First-principles data

formula; system; method; result
second transition state in the aqueous cleavage of the Si-Si bond of SiH3-SiH3 (a cluster model of silicon) by OH⁻; "4 further explicit waters, etchant at 1 mol/L, associative path; at this point: Si-Si breaks"; B3LYP-D4/C-PCM; "Si-Si distance (bond to the leaving group) 3.040 Å; magnitude of the imaginary frequency 64 cm-1"
the first transition state in the aqueous oxidation of the Si-Si bond of SiH(OH)-Si on an edge of a ten-atom cage cut from silicon and capped with H, as on a (100) face (a cluster model of silicon) by H2O2 with HF; "3 further explicit waters, etchant at 1 mol/L, its parts already together, multistep oxidation; at this point: Si-O forms and 5 H transfers"; B3LYP-D4/C-PCM; "Si-Si distance (bond to the leaving group) 2.352 Å; magnitude of the imaginary frequency 365 cm-1; Si-O distance (forming bond) 2.117 Å; angle between the forming bond and the bond to the leaving group 88 degrees"
first transition state in the aqueous oxidation of the Si-Si bond of SiF2-Si on an edge of a ten-atom cage cut from silicon and capped with H, as on a (100) face (a cluster model of silicon) by peracetic acid with HF; "3 further explicit waters, etchant at 1 mol/L, its parts already together, multistep oxidation; at this point: Si-O forms and H transfer"; B3LYP-D4/C-PCM; "Si-Si distance (bond to the leaving group) 2.360 Å; magnitude of the imaginary frequency 169 cm-1; Si-O distance (forming bond) 2.137 Å; angle between the forming bond and the bond to the leaving group 82 degrees"
third intermediate in the aqueous cleavage of the Si-Si bond of SiF2-Si on an edge of a ten-atom cage cut from silicon and capped with H, as on a (100) face (a cluster model of silicon) by acid hydrolysis with H3O⁺; "3 further explicit waters, etchant at 1 mol/L, associative path; at this point: with the bond broken and a new group on the center"; B3LYP-D4/C-PCM; "Si-Si distance (bond to the leaving group) 4.363 Å; Si-O distance (new bond) 1.641 Å; angle between the new bond and the bond to the leaving group 40 degrees"
the first transition state in the aqueous oxidation of the Si-Si bond of Si(OH)3-Si(GeH3)3 (a cluster model of SiGe) by H2O2; "3 further explicit waters, etchant at 1 mol/L, multistep oxidation; at this point: Si-O forms and H transfer"; B3LYP-D4/C-PCM; "Si-Si distance (bond to the leaving group) 2.359 Å; magnitude of the imaginary frequency 526 cm-1; Si-O distance (forming bond) 2.009 Å; angle between the forming bond and the bond to the leaving group 84 degrees"